crystal & functional & grafting energy [eV per site] \\
\hline
equimolar monolayer of CH₃, fluorine and hydrogen on the silicon (111) surface under a strain of +2% & PBEsol & -0.192 \\
⅔ H + ⅓ I on Si(111) at +0.7% strain & PBEsol & -0.267 \\
⅓ Br + ⅓ F + ⅓ N on Ge(111) & PBEsol & 0.709 \\